First-principles data

[rVV10] Y3C2 in R-3m: lowest q = 0 optical phonon frequency ν_opt (minus sign if imaginary) = 50.35 1/cm
[PET-OMat-S (machine-learned potential)] Bi2Se3 in P21/m, no. 11: lowest q = 0 optical phonon frequency ν_opt (minus sign if imaginary) = 35.47 1/cm
[HSE06] Ca4N2ClI in P-6m2, no. 187: lowest q = 0 optical phonon frequency ν_opt (minus sign if imaginary) = 59.85 1/cm
[PBEsol] Pt5In in P-62m, +0.8% biaxial strain in the (0001) plane: lowest q = 0 optical phonon frequency ν_opt (minus sign if imaginary) = 65.15 1/cm
[SevenNet-l3i5 (machine-learned potential)] K2AuF in R-3m, no. 166: lowest q = 0 optical phonon frequency ν_opt (minus sign if imaginary) = 55.22 1/cm
[PET-OMat-S (machine-learned potential)] Hg3ZnSe4 in R3m, no. 160: lowest q = 0 optical phonon frequency ν_opt (minus sign if imaginary) = 20.74 1/cm
[HSE12s] TaRu2In in Fm-3m, no. 225: lowest q = 0 optical phonon frequency ν_opt (minus sign if imaginary) = 150.3 1/cm
[optB88-vdW] TaCo2Al in Fm-3m, no. 225, (001) in-plane biaxial strain of -2.25%: lowest q = 0 optical phonon frequency ν_opt (minus sign if imaginary) = 181.0 1/cm
[r2SCAN] VCr3 in Immm, no. 71: lowest q = 0 optical phonon frequency ν_opt (minus sign if imaginary) = 230.5 1/cm
[N12] Na6OTe2 in Fm-3m, no. 225: lowest q = 0 optical phonon frequency ν_opt (minus sign if imaginary) = 22.21 1/cm
[r2SCAN] CaOs2Al3 in P4/mmm, no. 123: lowest q = 0 optical phonon frequency ν_opt (minus sign if imaginary) = 81.84 1/cm
[r2SCAN] Cd2Sn3O8 in C2/m, no. 12, at 4.5 GPa: lowest q = 0 optical phonon frequency ν_opt (minus sign if imaginary) = 102.1 1/cm, mean high-frequency relative permittivity = 3.946, mean long-wavelength refractive index = 1.987
[PET-MAD-S 1.6 (machine-learned potential)] cubic CaGeO3 perovskite: lowest q = 0 optical phonon frequency ν_opt (minus sign if imaginary) = 139.2 1/cm
[PET-OMAD-S (machine-learned potential)] Mo2Si2C in P63/mmc, no. 194: lowest q = 0 optical phonon frequency ν_opt (minus sign if imaginary) = 34.14 1/cm
[PBEsol] Ta5Rh in P4/mmm, no. 123, (001) biaxial strain, ε_∥ = +2%, ε_⊥ = 0: lowest q = 0 optical phonon frequency ν_opt (minus sign if imaginary) = 67.12 1/cm
[PBEsol] Be3Cu5S6Se2 in P3m1, no. 156: lowest q = 0 optical phonon frequency ν_opt (minus sign if imaginary) = 31.17 1/cm